{"compound": "an isolated pair of neutral Se and Ru atoms", "system": "lowest electronic state found, head-on collision, by centre-of-mass energy", "method": "scalar-relativistic LDA", "remark": "not checked against measurements", "distance of closest approach (at 1 eV) [Å]": 1.670, "distance of closest approach (at 3 eV) [Å]": 1.619, "distance of closest approach (at 10 eV) [Å]": 1.503, "distance of closest approach (at 30 eV) [Å]": 1.335, "distance of closest approach (at 100 eV) [Å]": 1.105, "distance of closest approach (at 300 eV) [Å]": 0.875}
{"compound": "amorphous In-Ga-Zn oxide (In:Ga:Zn = 1:3:2)", "system": "O atom (bonded to 3 Ga; to 1 In and 2 Ga without the defect; 3.34 Å from the defect) at an O vacancy (charge 0; the missing O was bonded to 3 In and 1 Ga; nearest metals Ga at 1.7 Å, In at 2.2 Å, In at 2.5 Å, In at 2.6 Å and Zn at 3.1 Å)", "method": "LAK on r2SCAN geometries", "remark": "such values missed their lab check; a learned potential made the glass", "quadrupole coupling C_Q of ¹⁷O [MHz]": -3.09}
{"compound": "gas-phase reaction SiHCl3 → SiCl3 + H", "method": "ωB97M(2)//PBE0-D3(BJ)", "bond dissociation enthalpy at 298 K [kJ/mol]": 388.3}
{"compound": "diffusion of V_Al along the Σ3 (111) symmetric tilt grain boundary with a [1-10] tilt axis in CsCl-type RhAl", "method": "r²SCAN", "remark": "not checked against measurements", "segregation energy from the same defect in bulk RhAl (negative if bound) [eV]": -0.71}
{"compound": "bare Cu(111) slab", "system": "O atom (bonded to H and C, and to Cu of the surface) of intact adsorbed BuOH, coverage 1.14 per nm²", "method": "r2SCAN ΔSCF on r2SCAN+rVV10 geometries", "remark": "its lab check passed, but had no case like this", "core-level O 1s binding energy (from the Fermi level, calibrated to one measured line) [eV]": 532.87}
{"compound": "monoclinic hafnium(IV) oxide", "space_group": "P21/c, no. 14", "system": "vanadium substitutional on hafnium, net spin 0 μB at charge +1 and 1 μB at charge 0", "method": "DD-r2SCAN + one-dimensional multiphonon theory with HSE06 coupling", "remark": "the host also self-traps holes; depends on where the coupling is taken; such values missed their lab check badly, and real capture can be far faster", "direct multiphonon capture cross-section at 300 K (hole capture at charge 0) [cm²]": 4.4e-17}
{"compound": "HCN adsorbate on PtSi(011) with Si termination, indexed with axes b < a < c", "method": "rev-vdW-DF2", "shortest bond from adsorbate C to surface Si [Å]": 2.02, "shortest bond from adsorbate N to surface Si [Å]": 1.81, "C-H bond length within the adsorbate [Å]": 1.10, "C-N bond length within the adsorbate [Å]": 1.28}
{"compound": "polar o-ZrO2 co-doped on the cation sublattice with Mg (3.12%) and Ta (6.25%)", "system": "stress-free, one quasi-random Zr29Ta2MgO64 cell", "method": "HSE06", "remark": "not checked against measurements", "lattice constant a [Å]": 5.261, "lattice constant b [Å]": 5.041, "lattice constant c [Å]": 5.072}
{"compound": "Ge", "space_group": "Fd-3m", "system": "in tension along [111], other stresses relaxed", "method": "r²SCAN", "strain energy (at 1% tensile strain) [meV/atom]": 1.1, "strain energy (at 2.5% tensile strain) [meV/atom]": 6.8, "strain energy (at 5% tensile strain) [meV/atom]": 25.6, "strain energy (at 7.5% tensile strain) [meV/atom]": 54.8, "strain energy (at 10% tensile strain) [meV/atom]": 92.3, "strain energy (at 12.5% tensile strain) [meV/atom]": 136.4}
{"compound": "Sc-substituted AlN in the layered hexagonal phase, kept flat, with Sc at 50% cation-site occupancy", "system": "clamped to the wurtzite phase's (0001) plane at +2% biaxial strain, one quasi-random Al24Sc24N48 cell", "method": "r²SCAN", "remark": "not checked against measurements", "lattice constant a [Å]": 3.444, "lattice constant c [Å]": 4.410}
{"compound": "vacuum-separated Hf0.5Zr0.5O2 (110) slab containing 6 cation planes and constructed from the tetragonal structure (space group P42/nmc)", "system": "indexed on a 3.6 × 3.6 × 5.2 Å cell, Hf and Zr in alternate planes, with 2 HCl taken up on each face per 26 Å² cell", "method": "r2SCAN on r2SCAN+rVV10 geometries", "remark": "not checked against measurements", "energy of the crystal that it was cut from relative to the bulk monoclinic (P21/c) phase [meV per cation]": 114.1}
{"compound": "nitrided SiO2 film on the Si(110) substrate", "system": "N atom (bonded to 3 Si at 1.73 to 1.74 Å; 2.7 Å into the amorphous SiO2 from the interface) in a stack", "method": "PBEsol ΔSCF on HSE06 geometries", "remark": "atoms' shifts narrowly missed their lab check; one small model of the interface", "core-level N 1s binding energy (from the valence band maximum of Si, calibrated to one measured line) [eV]": 398.13}
{"compound": "low-cristobalite SiO2(101) (single-silanol coverage: 4.9 nm⁻²)", "system": "band of the rock of CH3 bonded to N (mixed with the C-C stretch of CH bonded to two C and Hf; the 2nd highest in wavenumber of 3 such; 3 modes per cell) at the reacting site after the step O-H* + HfCp(NMe2)3 → O-Hf(C5H5)(NMe2)2* + HNMe2, 1.6 nm² cell", "method": "r2SCAN+rVV10", "remark": "such values missed their lab check in r2SCAN+rVV10; the product may have lower forms", "harmonic wavenumber of the band's lowest mode [cm-1]": 1147, "harmonic wavenumber of the band's highest mode [cm-1]": 1160}
{"compound": "lithium–arsenic neutral-atom pair in isolation", "system": "lowest electronic state found, positive if the As end is positive", "method": "scalar-relativistic r2SCAN", "dipole moment (0.35 Å apart) [D]": -0.88, "dipole moment (0.4 Å apart) [D]": -1.12, "dipole moment (0.45 Å apart) [D]": -1.36, "dipole moment (0.5 Å apart) [D]": -1.51, "dipole moment (0.6 Å apart) [D]": -1.49, "dipole moment (0.7 Å apart) [D]": -1.41}
{"compound": "Al(Me-amd) adsorbed on Ru(0001)", "system": "Me-amd: N,N'-dimethylacetamidinate", "method": "rev-vdW-DF2", "net Bader charge on the adsorbate [e]": 0.36, "work function change on adsorption (one adsorbate per 1.02 nm²) [eV]": -1.27, "highest harmonic wavenumber of the adsorbate [cm-1]": 3038}
{"compound": "the gas-phase ligand exchange Co(CH2CHCH2)(CO)3 + Zn(C2H5)2 → Co(C2H5)(CO)3 + Zn(CH2CHCH2)(C2H5)", "method": "PW6B95-D3(BJ)//ωB97X-D3(BJ)", "remark": "not checked against measurements; the saddle lies below the separated products", "activation enthalpy at 298 K (from separated reactants, singlet path) [kJ/mol]": 48.0}